First-principles data

Sr$_{3}$Co$_{4}$Si$_{4}$ (I-43m) by PBE → average volume per atom 18.0 Å³ per atom